Simulation summary

With harmonic transition-state theory on optB88-vdW//rev-vdW-DF2, we obtain for the elementary step HCOOH* → COOH* + H* over Mo(110) in the presence of 1.7 adsorbed PhEt molecules per nm² (1.75 nm² cell, PhEt: ethylbenzene) (remark: the same calculation in rev-vdW-DF2 missed its lab check on clean surfaces' barriers; the barrier may be too high, as the path starts above the reactants' lowest state; the search may have missed a lower arrangement of the layer; any barrier to entering the layer is left out) a log10 of the probability of reaction per impinging gas molecule at 300 °C, provided the layer does not block it of 0.0.